Formula & Symmetry & Method & Result \\
\hline
tetragonal YGaAl₂N₄ & P4̄2m, tetragonal & DFT (PBEsol) & elastic tensor component C13 140.1 GPa; elastic tensor component C33 221.7 GPa; elastic tensor component C44 74.55 GPa; Poisson's ratio νH in the Hill approximation 0.341; longitudinal sound velocity vl (polycrystalline) 7.354 km/s; transverse sound velocity vt of the polycrystalline aggregate 3.611 km/s \\
trigonal ScInAl₂O₆ & P3̄m1, trigonal & DFT (PBEsol) & elastic tensor component C13 143.9 GPa; elastic tensor component C33 314.9 GPa; elastic tensor component C44 124.4 GPa \\
tetragonal Zr₂Zn & I4/mmm, tetragonal & DFT (PBE) & elastic tensor component C13 90.08 GPa; elastic tensor component C33 109.7 GPa; elastic tensor component C44 66.94 GPa; polarization-averaged intraband plasma energy 4.197 eV; basal-plane Drude plasma energy ħω_p 4.463 eV; bare c-axis plasma frequency ωp,c 3.607 eV \\
trigonal calcium magnesium nitride & P3̄m1, trigonal & r2SCAN meta-GGA & elastic tensor component C13 56.58 GPa; elastic tensor component C33 193.3 GPa; elastic tensor component C44 97.83 GPa; Poisson's ratio νH in the Hill approximation 0.201; longitudinal sound velocity vl (polycrystalline) 8.685 km/s; transverse sound velocity vt of the polycrystalline aggregate 5.312 km/s \\
hexagonal NaZn₂ & P6/mmm, hexagonal & DFT (PBEsol) & elastic tensor component C13 24.90 GPa; elastic tensor component C33 40.83 GPa; elastic tensor component C44 18.63 GPa; Poisson's ratio νH in the Hill approximation 0.254; longitudinal sound velocity vl (polycrystalline) 3.772 km/s; transverse sound velocity vt of the polycrystalline aggregate 2.167 km/s \\
trigonal ScGe₂SbS₅ & P3m1, trigonal & DFT-LDA & elastic tensor component C13 30.14 GPa; elastic tensor component C33 85.75 GPa; elastic tensor component C44 34.05 GPa \\
L10 NiZn & P4/mmm, tetragonal & DFT (PBE) & elastic tensor component C13 134.1 GPa; elastic tensor component C33 173.3 GPa; elastic tensor component C44 103.6 GPa; polarization-averaged intraband plasma energy 6.203 eV; basal-plane Drude plasma energy ħω_p 5.337 eV; bare c-axis plasma frequency ωp,c 7.646 eV \\
TiTaC2 & P4/mmm & DFT (PBEsol) & elastic tensor component C13 113.9 GPa; elastic tensor component C33 704.9 GPa; elastic tensor component C44 199.1 GPa; Poisson's ratio νH in the Hill approximation 0.202; longitudinal sound velocity vl (polycrystalline) 7.844 km/s; transverse sound velocity vt of the polycrystalline aggregate 4.796 km/s \\